{"formula": "hydroxylated (101) face of α-cristobalite SiO2 with 4.9 OH nm⁻² present as single silanols", "case": "band of the C-H stretch of CH bonded to two C and Hf (8 modes per cell) at the reacting site after the step O-H* + Hf(MeCp)2Me(OMe) → O-Hf(MeCp)2(OMe)* + CH4, 1.6 nm² cell", "xc": "PBEsol", "remark": "not checked against measurements; the product may have lower forms; rough, from few k-points", "infrared intensity (per cell, summed over both in-plane directions) [km/mol]": 80}